crystal & symmetry & functional & ρ [g cm⁻³] & E$_{hull}$ (compound itself excluded from the hull) [meV atom⁻¹] & cohesive energy per atom [eV/atom] & Fermi-level density of states [per eV per atom] \\
\hline
CoGeNi & #194 & DFT (r2SCAN) & 9.05 & 44 & 4.55 & 0.24 \\